Simulation summary

Crystal & Case & Theory & Remark & Shortest H-Rh bond length between adsorbate and surface [Å] & Largest Δd(C-H) on adsorption [Å] & Largest Δd(Si-C) on adsorption [Å] \\
\hline
SiMe3(NHSiMe3) adsorbed on bare Rh(111) & adsorbed without dissociation, 1.01/nm² & r2SCAN+rVV10 & at best metastable, as a reacted form is lower in r2SCAN+rVV10 & 1.93 & 0.038 & 0.020 \\